First-principles data

Formula	Symmetry	Case	Method	Remark	Result
Al₄Sb₃As	P-43m, cubic	Cl dopant on an As site (Cl_As), atomically ordered alloy	r2SCAN+rVV10 with HSE06 band edges	-	highest stable charge 2 e; lowest stable charge 0.00 e
gaseous Cr(CO)4(CNMe)	-	name: tetracarbonyl(methyl isocyanide)chromium	binary-encounter-Bethe (BEB) theory on Hartree-Fock orbitals with an ωB97M-V threshold	not checked against measurements; its ionization threshold is unsure	total electron-impact ionization cross section at 8 eV 0.244 Å²; total electron-impact ionization cross section at 10 eV 0.974 Å²; total electron-impact ionization cross section at 12 eV 1.65 Å²; total electron-impact ionization cross section at 15 eV 2.60 Å²; total electron-impact ionization cross section at 20 eV 5.62 Å²; total electron-impact ionization cross section at 30 eV 11.9 Å²
*CHCHCHCHCH → *CHCHCHCHC + *H over Pt(111)	-	-	optB88-vdW//rev-vdW-DF2	not checked against measurements	reaction energy (each species adsorbed separately) 0.00 eV
oxygen-doped 2H-MoTe₂ (P63/mmc) at a doping level of 5.4×10²⁰ atoms/cm³ (2.08% Te-site substitution)	-	periodically doped bulk layered solid, neutral dopants, cell held at the pristine r2SCAN+rVV10 size and shape, no spin-orbit interaction	TASK on r2SCAN+rVV10 geometries	not checked against measurements	number of free carriers per dopant in the host's bands 0.00
clean Cu₂O(111) surface	-	surface Cu atom (bonded to O, and to Cl of the adsorbate; 0.5 Å below the adsorbate-free surface's top heavy atom) beside reacted AlMe2Cl (split into CH3AlCl (on Cu and O) and CH3O (with O from the slab, with no bond to the surface)), adsorbed at an areal density of 0.81/nm²	PBEsol ΔSCF on r2SCAN+rVV10 geometries	its lab check passed, but had no case like this; another termination may be more stable; the surface is metastable, as it has a lower form; other products may be lower; less sure for a transition metal in a compound	core-level Cu 2p3/2 binding-energy shift (relative to the substrate's own line) 0.47 eV
decomposition of adsorbed Rh(CH₂CHCH₂)₃ to adsorbed Rh(CH₂CHCH₂)₂ and adsorbed CH₂CHCH₂ on Rh(111) with 3.8 preadsorbed I atoms per nm²	-	in-plane cell area 1.57 nm²	harmonic transition-state theory on optB88-vdW//rev-vdW-DF2	the same calculation in rev-vdW-DF2 missed its lab check on clean surfaces' barriers; only an estimate, as no saddle converged	log10 of the forward rate constant in s⁻¹ (200 °C) 11.4; log10 of the forward rate constant in s⁻¹ (300 °C) 11.6; log10 of the forward rate constant in s⁻¹ (400 °C) 11.8; log10 of the backward rate constant in s⁻¹ (300 °C, per site at unit coverages) -4.5
reaction Ni(iPr-amd)2* + H* → Ni(iPr-amd)* + HiPr-amd* on Ni/Si-terminated NiSi(010) (axes b < a < c)	-	HiPr-amd: N,N'-diisopropylacetamidine, iPr-amd: N,N'-diisopropylacetamidinate	harmonic transition-state theory on r2SCAN+rVV10//rev-vdW-DF2	the same calculation in rev-vdW-DF2 missed its lab check on barriers; the surface itself rearranges; the barrier may be far too high, as the path may not begin at the reactant's lowest pose; only an estimate, as no saddle converged	log10 of the forward rate constant in s⁻¹ (200 °C, per site at unit coverages) -1.2; log10 of the forward rate constant in s⁻¹ (300 °C, per site at unit coverages) 1.3; log10 of the forward rate constant in s⁻¹ (400 °C, per site at unit coverages) 3.0
a free-standing (0001) film of 6 cation layers cut from wurtzite (P63mc) AlN	-	2×2 cell, with 1 × (F⁻ added on the positive face and H⁺ added on the negative face) per 33 Å² cell, faces named by its polarization as cut	r2SCAN on r2SCAN+rVV10 geometries	not checked against measurements; the film left that phase as it relaxed, and what it became depends on the search; the bare film is only metastable	energy change from the bare film (per pair of charges put on the faces, taking up HF, negative if favorable) -9.178 eV
the reaction Ni(CH2CHCH2)Cp(g) + (CH3)2NNH2(g) → Ni(s) + 8/3 CH3CHCH2(g) + 2 HCN(g)	-	-	ωB97M-V with measured sublimation enthalpies	this method missed its lab check	reaction enthalpy at 298 K -0.50 eV
V_O with 2 added F near the a-La₂O₃/a-HfO₂ interface	-	within non-crystalline HfO₂, 0.5 Å from interface no. 1	HSE06 hybrid DFT	one site in one model; its depth differs with its charge	net spin moment (charge state +2) 0.00 μB
dimerized Si₀.₅Ge₀.₅(100)-(2×1) with all dimer atoms singly capped by hydrogen	-	etch step (*Ge)2(*SiH)Ge(OH) + H2O(g) + H2O(g) → (*Ge)(*SiH)Ge(OH)2 + *GeH + H2O(g) (H2O breaking the Ge-Ge back bond, with a second H2O as the proton's relay), simulation cell of 1.22 nm²	r2SCAN+rVV10	one random arrangement of the alloy	Ge-O distance at the transition state (a bond that the reaction forms) 1.88 Å; O-H distance at the transition state (a bond that the reaction forms) 1.07 Å; Ge-H distance at the transition state (a bond that the reaction forms) 1.82 Å; O-H distance at the transition state (a bond that the reaction breaks, shorter of two) 1.23 Å; O-H distance at the transition state (a bond that the reaction breaks, longer of two) 1.39 Å; Ge-Ge distance at the transition state (a bond that the reaction breaks) 3.40 Å
bare Mo(110) substrate	-	ordered monolayer of the alcohol C8H18O (R-OH → RO* + ½ H2, R = octyl), areal density 4.09 nm⁻², 2-molecule supercell	rev-vdW-DF2	not checked against measurements	reaction energy per molecule (from the uncoated surface and the gas, negative if favourable) -2.29 eV; reaction energy per area (from the uncoated surface and the gas, negative if favourable) -9.4 eV/nm²; work function of the uncoated surface 4.84 eV
alpha-Al₂O₃	R-3c, rhombohedral	Cl–F defect pair (Cl_O–F_O), charge +1, spin 1/2, about C1 symmetry, nucleus: O with 4 Al at 1.85 to 1.98 Å, 1.85 Å from the atom with the most spin	HSE06 hybrid DFT	this charge is never the stable one	isotropic ¹⁷O hyperfine coupling a -55.2 MHz; axial ¹⁷O hyperfine coupling b (A∥ = a + 2b) -3.61 MHz; quadrupole coupling eQVzz/h of ¹⁷O 2.69 MHz; field-gradient asymmetry η 0.33; net spin on the atom (in its Voronoi cell) 0.031 electrons; net s spin on the atom (in its PAW sphere) 0.006 electrons
reaction Ti(CH3)Cl3(g) + 2 SiH3Cl(g) → TiSi2(s) + CH4(g) + 5 HCl(g)	-	-	optB88-vdW//rev-vdW-DF2	this method missed its lab check, putting depositions too far uphill	electronic reaction energy 3.05 eV; reaction free energy with each gas at 1 bar (200 °C) 1.55 eV; reaction free energy with each gas at 1 bar (300 °C) 1.24 eV; reaction free energy with each gas at 1 bar (400 °C) 0.92 eV
low-density non-crystalline InGaZnO₄ (mass density 5.53 g/cm³)	-	In atom (bonded to 6 O; 3.57 Å from the defect) at an O vacancy holding two H (charge 0; as two H on metals; the missing O was bonded to 3 In and 1 Ga; nearest metals Ga at 1.9 Å, In at 2.3 Å, In at 2.4 Å, In at 2.8 Å and Zn at 3.3 Å)	r2SCAN meta-GGA	not checked against measurements; a learned potential made the glass; includes a lasting rearrangement of the glass; with the core hole its sign may differ	initial-state In 1s binding-energy shift (relative to its element's mean in the defect-free film) -0.14 eV; initial-state In 1s binding-energy shift (relative to the same atom without the defect) 0.11 eV
hydroxylated anatase TiO2(001), with 4.7 terminal OH per nm²	-	N atom (in C4H12NSi; bonded to 2 C and Si) of the adsorbed product of the step O-H* + SiH2(NEt2)2 → O-SiH2(NEt2)* + HNEt2, coverage 0.78 per nm²	r2SCAN ΔSCF on r2SCAN+rVV10 geometries	its lab check passed, but had no case like this; the real surface's full reconstruction is left out; the product may have lower forms	core-level N 1s binding energy (from the vacuum level of the adsorbate-free surface, calibrated to one measured line) 403.35 eV
the second transition state in the aqueous cleavage of the Si-H bond of Si(OH)-H on an edge of a ten-atom cage cut from silicon and capped with H, as on a (100) face (a cluster model of silicon) by F⁻ with NH4⁺	-	3 further explicit waters, etchant at 1 mol/L, its parts already together, associative path; at this point: Si-H breaks and H transfer	ωB97M-V/SMD//B3LYP-D4	-	Si-H Wiberg bond order (bond to the leaving group) 0.27; intrinsic atomic orbital charge on the central Si 1.07 e; intrinsic atomic orbital charge on the leaving H -0.28 e
OsAl	Pm-3m, cubic	vacancy-mediated Ir diffusion, Os-site substitutional–vacancy pair, vacancy also on the Os site	r2SCAN meta-GGA	-	Bader charge of Ir (at the transition state) -2.37 e; magnetic moment of Ir (at the transition state) 0 μB; relaxation volume (at the transition state) 1.9 Å³; shortest Ir-Al distance (at the transition state) 2.59 Å; shortest Ir-Os distance (at the transition state) 2.90 Å
polar orthorhombic (Pca21) Hf₀.₅Zr₀.₅O₂ with Sc on 12.5% of the cation sites and Mo on 6.25% of the cation sites	-	stress-free, Hf₁₃Zr₁₃Sc₄Mo₂O₆₄ SQS supercell, one configuration	r2SCAN+rVV10	-	mean Bader charge of Sc 2.13 e; mean Bader charge of Hf 2.73 e; mean Bader charge of Zr 2.68 e; mean Bader charge of Mo 2.84 e; mean Bader charge of O -1.32 e
amorphous In-Ga-Zn oxide (In:Ga:Zn = 2:1:2)	-	Zn atom (bonded to 4 O at 1.87 to 2.00 Å), defect-free, quenched sample 7	LAK on r2SCAN geometries	such values missed their lab check; a learned potential made the glass; the sign means little, as η is near 1	quadrupole coupling C_Q of ⁶⁷Zn 19.2 MHz
bare tetragonal SrTiO3(001), SrO-ended	-	etch step SF4(g) → F (on 2 Sr) + F (on 3 Sr and 1 Ti) + SF2 (on 2 O and 2 Sr), with the surface's Ti-O, Sr-O and Sr-O parted (SF4 breaking its S-F bond), 1.21 nm² cell	HSE06-D3(BJ)//r2SCAN+rVV10	not checked against measurements	reaction energy (from the separated reactants to the product) -4.77 eV
rutile GeO₂	-	N–N defect pair (N_O–N_O), charge +2, C1 symmetry, atom: the other of the defect's two N, with 1 N and 1 Ge as neighbours	r2SCAN meta-GGA	-	single-atom (Einstein) wavenumber (stiffest axis, with all other atoms held) 1148 cm-1; single-atom (Einstein) wavenumber (middle axis, with all other atoms held) 755 cm-1; single-atom (Einstein) wavenumber (softest axis, with all other atoms held) 455 cm-1
rupture of the Si–N linkage of Si(OH)F₂-NHSiH₃, a molecular model of silicon nitride, by HF together with HCl in aqueous medium	-	microsolvated by 3 additional H2O, c(preassociated etchant) = 1 mol/L, associative path	DLPNO-CCSD(T)/CBS//B3LYP-D4 plus ωB97M-V/SMD solvation	this method missed its lab check; the change with temperature is unreliable; ωB97M-V's Si-N barriers are far below those from measured etch rates	log10 of the Eyring rate per bond in s⁻¹ (80 °C, 1 mol/L of preassociated etchant) 5.5
the reaction CH3CH(CH3)OH* → CH3C(CH3)OH* + H* on Ru(0001) precovered with 1.9 (MeCp) per nm²	-	1.59 nm² cell	harmonic transition-state theory on r2SCAN+rVV10//rev-vdW-DF2	the same calculation in rev-vdW-DF2 missed its lab check on clean surfaces' barriers; any barrier to entering the layer is left out; may be too fast, as any rise to the separated fragments isn't counted	log10 of the reaction probability per collision from the gas (300 °C, if the layer doesn't block it) -3.2